We ran HSE06 on GeSe (P6$_3$/mmc) and found that its computed bandgap energy is 0.0 eV. As measured, GeSe (orthorhombic distorted rocksalt, Pnma) has a band gap of 1.1 eV. When Na$_2$Al$_2$As$_3$ (P2$_1$/c) (+2.4% (010) biaxial strain) is calculated with HSE06, the computed E$_g$ (direct) is 1.890 eV, the elastic strain energy is 6.034 meV atom⁻¹ and the average of the two in-plane principal stresses (tension taken as positive) is 1.660 GPa. We ran r2SCAN+D3(BJ) on Mo$_3$TiS$_7$Te (Pm) and found that its heat of formation is -1.0 eV per atom. We ran PBEsol on BeHg3S4 (P-43m) (+1.2% biaxial strain in the (001) plane) and found that its hole effective mass (harmonic mean over directions) is 0.875 mₑ, its elastic strain energy is 1.135 meV atom⁻¹ and its average of the two in-plane principal stresses (tension taken as positive) is 0.746 GPa. We ran r2SCAN+rVV10 on CsRbPtC$_2$ (P3m1) and found that its volume is 27 Å³ per atom. When TiCr$_2$AlC$_2$ (P6$_3$/mmc) is calculated with HSE06 (remark: doubtful), the volume is 12 Å³ per atom. When BaLuLiS$_2$Te (Cmcm) is calculated with PBEsol, the heat of formation is -1.7 eV per atom. When HoAs$_2$O$_4$I (P4/mmm) is calculated with PBEsol, the average DOS within approximately ±0.2 eV of the Fermi level is 0.268 states/eV per atom, the spin polarisation of the electronic states near the Fermi level is -82.15 % and the highest spin moment of any atom is 3.813 μ_B. When Ru$_3$Ni$_2$Al$_5$ (P2/m) (+0.75% (001) biaxial strain) is calculated with r²SCAN, the average DOS within approximately ±0.2 eV of the Fermi level is 0.220 states/eV per atom, the elastic strain energy is 1.542 meV atom⁻¹ and the average of the two in-plane principal stresses (tension taken as positive) is 2.766 GPa. We ran AM05 on Ni3In (P63/mmc) and found that its net magnetic moment μ is 0.1 Bohr magnetons per atom. We ran PBEsol on RaFe$_2$Bi$_2$ (I4/mmm) and found that its net magnetic moment μ is 1.0 Bohr magnetons per atom. When Ta4FeIr3 (I4/mmm) is calculated with SevenNet-0 (machine-learned potential) (remark: without LO-TO splitting), the highest Γ-point phonon frequency is 178 cm⁻¹.